First-principles data

Compound  Space group  Case  Functional  Remark  Result
copper (Cu)  Fm-3m, cubic  self-supporting film (orientation (100), thickness 0.72 nm), thickness: 4 atomic layers, top-side adsorbate: ordered O at 7.8 atoms/nm², temperature: 300 K, transport direction: [011]  PBEsol on rescaled r²SCAN geometries  not checked against measurements  G$_{ball}$/W (ΔE$_{F}$ = -0.2 eV) 6.36 G₀/nm; G$_{ball}$/W (ΔE$_{F}$ = -0.1 eV) 7.14 G₀/nm; G$_{ball}$/W (ΔE$_{F}$ = +0.1 eV) 8.04 G₀/nm; G$_{ball}$/W (ΔE$_{F}$ = +0.2 eV) 8.52 G₀/nm
RuAl  Pm-3m  free-standing 0.75 nm thick (100) film, 5 atomic layers, both faces Al-terminated, with 5.6 H atoms/nm² adsorbed in an ordered layer on the top face, 300 K, current along [011]  PBEsol on rescaled r²SCAN geometries  not checked against measurements  Sharvin conductance per unit width 5.30 G₀/nm; ballistic conductance per unit cross-sectional area 0.552 ×10¹⁵ S/m²; area-normalized ballistic conductance relative to bulk 0.403; ratio of electrical conductivity to that of the bulk for a common constant relaxation time 0.376; ballistic conductance normalised by that of the bare film for the same transport direction 1.14
titanium aluminide (TiAl)  P4/mmm, tetragonal  self-supporting film (orientation (001), thickness 3.05 nm), indices of the four-atom cell, 15 atomic layers, both faces Al-terminated, 300 K, current along [100]  PBEsol on rescaled r²SCAN geometries  not checked against measurements  G$_{ball}$/W (ΔE$_{F}$ = -0.2 eV) 30.9 G₀/nm; G$_{ball}$/W (ΔE$_{F}$ = -0.1 eV) 31.0 G₀/nm; G$_{ball}$/W (ΔE$_{F}$ = +0.1 eV) 26.6 G₀/nm; G$_{ball}$/W (ΔE$_{F}$ = +0.2 eV) 24.3 G₀/nm
iridium (Ir)  Fm-3m, cubic  self-supporting film (orientation (111), thickness 1.78 nm), thickness: 8 atomic layers, top-side adsorbate: ordered H at 7.8 atoms/nm², temperature: 300 K, transport direction: [10-1]  PBEsol + non-self-consistent spin-orbit coupling on rescaled r²SCAN geometries  not checked against measurements  G$_{ball}$/W (ΔE$_{F}$ = -0.2 eV) 31.2 G₀/nm; G$_{ball}$/W (ΔE$_{F}$ = -0.1 eV) 30.4 G₀/nm; G$_{ball}$/W (ΔE$_{F}$ = +0.1 eV) 29.5 G₀/nm; G$_{ball}$/W (ΔE$_{F}$ = +0.2 eV) 29.1 G₀/nm
molybdenum disilicide (MoSi$_{2}$)  I4/mmm, tetragonal  self-supporting film (orientation (001), thickness 0.78 nm), 6 atomic layers, Si termination top and bottom, bulk-truncated d$_{12}$(Si–Mo) = 1.29 Å, ordered Cl adatoms (9.7 nm⁻²) on the top face only, 300 K, I ∥ [110]  RPBE on rescaled r²SCAN geometries  not checked against measurements; the adsorbed atoms are so close that they probably repel and overlap  G$_{ball}$/W (ΔE$_{F}$ = -0.2 eV) 4.65 G₀/nm; G$_{ball}$/W (ΔE$_{F}$ = -0.1 eV) 4.80 G₀/nm; G$_{ball}$/W (ΔE$_{F}$ = +0.1 eV) 7.36 G₀/nm; G$_{ball}$/W (ΔE$_{F}$ = +0.2 eV) 5.16 G₀/nm
molybdenum (Mo)  Im-3m, cubic  self-supporting film (orientation (110), thickness 0.67 nm), number of atomic layers: 3, T: 300 K, transport axis: [1-1-1]  RPBE on rescaled r²SCAN geometries  not checked against measurements  Sharvin conductance per unit width 13.7 G₀/nm; ballistic conductance per unit cross-sectional area 1.57 ×10¹⁵ S/m²; area-normalized ballistic conductance relative to bulk 1.29; ratio of electrical conductivity to that of the bulk for a common constant relaxation time 1.05
cobalt disilicide (CoSi$_{2}$)  Fm-3m, cubic  self-supporting film (orientation (111), thickness 0.51 nm), 5 atomic layers, symmetric Si termination, as-cut d$_{12}$ = 1.53 Å to the subsurface Si layer, T = 300 K, I ∥ [1-21]  r2SCAN  not checked against measurements  Sharvin conductance per unit width 5.92 G₀/nm; ballistic conductance per unit cross-sectional area 0.898 ×10¹⁵ S/m²; area-normalized ballistic conductance relative to bulk 1.11; ratio of electrical conductivity to that of the bulk for a common constant relaxation time 0.927
trimolybdenum silicide (Mo$_{3}$Si)  Pm-3n, cubic  self-supporting film (orientation (110), thickness 0.78 nm), conduction along [1-10] at 300 K, 9 layers of atoms, each face ending in silicon  r2SCAN  not checked against measurements  G$_{ball}$/W (ΔE$_{F}$ = -0.2 eV) 5.04 G₀/nm; G$_{ball}$/W (ΔE$_{F}$ = -0.1 eV) 5.54 G₀/nm; G$_{ball}$/W (ΔE$_{F}$ = +0.1 eV) 3.88 G₀/nm; G$_{ball}$/W (ΔE$_{F}$ = +0.2 eV) 4.25 G₀/nm
Au  Fm-3m  free-standing 2.38 nm thick (111) film, 10 atomic layers, 300 K, current along [1-21]  r2SCAN  not checked against measurements  Sharvin conductance per unit width 25.8 G₀/nm; ballistic conductance per unit cross-sectional area 0.838 ×10¹⁵ S/m²; area-normalized ballistic conductance relative to bulk 0.968; ratio of electrical conductivity to that of the bulk for a common constant relaxation time 0.964
cobalt monosilicide (CoSi)  P2$_{1}$3, cubic  self-supporting film (orientation (100), thickness 0.66 nm), 12 atomic layers, both surfaces Co/Si-terminated and cut 1.32 Å above the next Co/Si plane, T = 300 K, transport along the higher-conductivity in-plane <100> direction  r2SCAN  not checked against measurements; magnetic here, unlike the bulk, perhaps spuriously; functionals differ widely on its moments  G$_{ball}$/W (ΔE$_{F}$ = -0.2 eV) 2.18 G₀/nm; G$_{ball}$/W (ΔE$_{F}$ = -0.1 eV) 2.53 G₀/nm; G$_{ball}$/W (ΔE$_{F}$ = +0.1 eV) 3.07 G₀/nm; G$_{ball}$/W (ΔE$_{F}$ = +0.2 eV) 3.88 G₀/nm
niobium arsenide (NbAs)  I4$_{1}$md, tetragonal  self-supporting film (orientation (001), thickness 1.18 nm), asymmetric slab of 8 atomic layers, Nb-terminated top surface, T = 300 K, transport along the lower-conductivity in-plane <100> direction  r2SCAN  not checked against measurements; magnetic here, unlike the bulk, perhaps spuriously  G$_{ball}$/W (ΔE$_{F}$ = -0.2 eV) 4.78 G₀/nm; G$_{ball}$/W (ΔE$_{F}$ = -0.1 eV) 4.29 G₀/nm; G$_{ball}$/W (ΔE$_{F}$ = +0.1 eV) 3.50 G₀/nm; G$_{ball}$/W (ΔE$_{F}$ = +0.2 eV) 3.62 G₀/nm
rhodium (Rh)  Fm-3m, cubic  self-supporting film (orientation (111), thickness 1.1 nm), thickness: 5 atomic layers, top-side adsorbate: ordered N at 8 atoms/nm², temperature: 300 K, transport direction: [1-21]  PBEsol on rescaled r²SCAN geometries  not checked against measurements; functionals differ widely on its moments  G$_{ball}$/W (ΔE$_{F}$ = -0.2 eV) 22.0 G₀/nm; G$_{ball}$/W (ΔE$_{F}$ = -0.1 eV) 23.5 G₀/nm; G$_{ball}$/W (ΔE$_{F}$ = +0.1 eV) 21.1 G₀/nm; G$_{ball}$/W (ΔE$_{F}$ = +0.2 eV) 20.7 G₀/nm
MoP  P-6m2  free-standing 0.84 nm thick (10-10) film, 6 atomic layers, unlike faces with the top one P-terminated, with 9.7 F atoms/nm² adsorbed in an ordered layer on the top face, 300 K, current along [0001]  r2SCAN  not checked against measurements  G$_{ball}$/W (ΔE$_{F}$ = -0.2 eV) 7.57 G₀/nm; G$_{ball}$/W (ΔE$_{F}$ = -0.1 eV) 7.90 G₀/nm; G$_{ball}$/W (ΔE$_{F}$ = +0.1 eV) 7.19 G₀/nm; G$_{ball}$/W (ΔE$_{F}$ = +0.2 eV) 5.80 G₀/nm
niobium (Nb)  Im-3m, cubic  self-supporting film (orientation (110), thickness 2.35 nm), number of atomic layers: 10, T: 300 K, transport axis: [1-1-1]  PBEsol + non-self-consistent spin-orbit coupling on rescaled r²SCAN geometries  not checked against measurements  Sharvin conductance per unit width 44.5 G₀/nm; ballistic conductance per unit cross-sectional area 1.48 ×10¹⁵ S/m²; area-normalized ballistic conductance relative to bulk 0.774; ratio of electrical conductivity to that of the bulk for a common constant relaxation time 0.636
WSi2  I4/mmm  free-standing 1.14 nm thick (110) film, 5 atomic layers, 300 K, current along [1-1-1]  PBEsol + non-self-consistent spin-orbit coupling on rescaled r²SCAN geometries  not checked against measurements  Sharvin conductance per unit width 5.89 G₀/nm; ballistic conductance per unit cross-sectional area 0.402 ×10¹⁵ S/m²; area-normalized ballistic conductance relative to bulk 2.46; ratio of electrical conductivity to that of the bulk for a common constant relaxation time 1.18
PtAl  P2$_{1}$3, cubic  self-supporting film (orientation (111), thickness 1.13 nm), thickness: 16 atomic layers, surfaces: nonequivalent, top termination: Pt, cut 0.87 Å above the next Al layer, temperature: 300 K, current direction: [1-21]  RPBE on rescaled r²SCAN geometries  not checked against measurements  Sharvin conductance per unit width 3.37 G₀/nm; ballistic conductance per unit cross-sectional area 0.229 ×10¹⁵ S/m²; area-normalized ballistic conductance relative to bulk 0.989; ratio of electrical conductivity to that of the bulk for a common constant relaxation time 0.545